Computed values

Calculations on CaBe2Ge2-type Pt₂SrAs₂ (+3% equibiaxial strain in (001)) with MACE-MPA-0 (machine-learned potential) yield an energy relative to the unstrained structure of 10.21 meV per atom and an average in-plane stress (tensile positive) of 2.612 GPa.
With DFT (PBE), we obtain for monoclinic hafnium diselenide [#14] ((100) biaxial strain, ε∥ = +2%, ε⊥ = 0) an energy relative to the unstrained structure of 9.430 meV per atom and an average in-plane stress (tensile positive) of 3.074 GPa.
Calculations on cubic Tl₂TeCl₆ [#225] (under uniaxial strain of +2% in the [001] direction) with PET-MAD-S 1.6 (machine-learned potential) yield an energy relative to the unstrained structure of 0.607 meV per atom and a σ (uniaxial, tension positive) of 0.343 GPa.
Calculations on rhombohedral Cd₅LiO₃F₅ [#160] (-1% equibiaxial strain in (0001)) with SevenNet-l3i5+D3(BJ) (machine-learned potential) yield an energy relative to the unstrained structure of 1.014 meV per atom and an average in-plane stress (tensile positive) of -1.064 GPa.
Calculations on orthorhombic MoW [#65] (+2% equibiaxial strain in (001)) with DFT (PBEsol) yield an energy relative to the unstrained structure of 17.20 meV per atom and an average in-plane stress (tensile positive) of 8.922 GPa.
With MACE-MPA-0 (machine-learned potential), we obtain for a sheet of WMoO6 (+2.4% uniaxial strain along a shortest lattice vector, other dimensions held) an energy relative to the unstrained structure of 5.354 meV per atom and a 2D uniaxial stress σ (positive in tension) of 3.934 N/m.
With DFT-LDA, we obtain for tetragonal GeScSbTe₄ [#119] (under uniaxial strain of +1.5% in the [001] direction) an energy relative to the unstrained structure of 2.265 meV per atom and a σ (uniaxial, tension positive) of 1.543 GPa.
Calculations on MgZnO2 [P3m1] (+1.5% biaxial strain in the (0001) plane, other dimensions held) with DFT (PBEsol) yield an energy relative to the unstrained structure of 4.711 meV per atom and an average in-plane stress (tensile positive) of 4.420 GPa.
With DFT (PBEsol), we obtain for ilmenite CdSnO3 [R-3] (+1.5% biaxial strain in the (11-20) plane) an energy relative to the unstrained structure of 3.378 meV per atom and an average in-plane stress (tensile positive) of 2.935 GPa.
Calculations on hexagonal Ba₄OBr₆ [#186] (under uniaxial strain of -2.25% in the [0001] direction) with DFT (PBE) yield an energy relative to the unstrained structure of 1.515 meV per atom and a σ (uniaxial, tension positive) of -0.592 GPa.
Calculations on trigonal CdPbI₄ [#156] (+3.6% equibiaxial strain in (0001)) with revPBE+D3(BJ) yield an energy relative to the unstrained structure of 10.34 meV per atom and an average in-plane stress (tensile positive) of 1.184 GPa.
Calculations on SnSiO4 [Cmmm] (+1.6% uniaxial strain along [100]) with rigid-ion Morse (force field) yield an energy relative to the unstrained structure of 2.430 meV per atom and a σ (uniaxial, tension positive) of 4.785 GPa.
Calculations on Ba2ZrTiO6 [Fm-3m] (+4.5% biaxial strain in the (001) plane) with rigid-ion Morse (force field) yield an energy relative to the unstrained structure of 40.05 meV per atom and an average in-plane stress (tensile positive) of 9.524 GPa.
With DFT (PBE), we obtain for monoclinic In₈P₅As₃ [#6] (under uniaxial strain of +0.8% in the [100] direction) an energy relative to the unstrained structure of 0.483 meV per atom and a σ (uniaxial, tension positive) of 0.754 GPa.
With MACE-MPA-0+D3(BJ) (machine-learned potential), we obtain for MgGeN2 [P3m1] (-2.25% biaxial strain in the (0001) plane, other dimensions held) an energy relative to the unstrained structure of 12.80 meV per atom and an average in-plane stress (tensile positive) of -7.763 GPa.
With PET-OMAD-S (machine-learned potential), we obtain for TlSe-type thallium indium disulfide (shear strain of +3% between the [001] and [100] directions) an energy relative to the unstrained structure of 0.696 meV per atom and a shear component of the stress tensor of 0.299 GPa.